Compound, System, Theory, Remark, Result
a-SiO2 with an OH site density of 4.1 sites/nm², "reaction O-H* + MoCl5 → O-MoCl4* + HCl at a full inhibitor layer of pinacolborane (bound by HBpin + H* → BC6H12O2* + H2; 2.8 per nm²), less one molecule per cell,, surface cell area 1.45 nm²", rev-vdW-DF2//r²SCAN+rVV10, not checked against measurements; one patch of a glass that a learned potential made; the slab has a lower form, "energy of the transition state with respect to the separated reactants 0.43 eV; transition-state energy relative to the adsorbed state 1.10 eV; transition-state energy difference between the inhibited and uninhibited surfaces (inhibited − uninhibited, each at its best site) 0.74 eV; ΔEr for forming the adsorbed products from the non-interacting reactants 0.06 eV; overall energy change of reaction from isolated reactants to isolated products 0.41 eV"
amorphous 1:3:6 indium-gallium-zinc oxide, "O atom (neighbours Ga at 1.85 Å (which has 4 O), Zn at 1.97 Å (5 O), Zn at 1.99 Å (4 O), Zn at 2.19 Å (5 O); 2.39 Å from the defect) at interstitial H (charge 0; as H on metal; nearest metals Zn at 1.8 Å, Zn at 2.4 Å, Ga at 2.7 Å, Ga at 2.8 Å and In at 3.3 Å)", DFT (r2SCAN), a learned potential made the glass; the structure isn't a minimum in HSE06; this form is never the stable one in HSE06, contact hyperfine parameter for O-17 -51.7 MHz; smallest-magnitude principal value of the ¹⁷O hyperfine tensor -33.2 MHz; intermediate-magnitude ¹⁷O A-tensor principal component -33.4 MHz; ¹⁷O hyperfine coupling Azz (largest-magnitude principal value) -88.6 MHz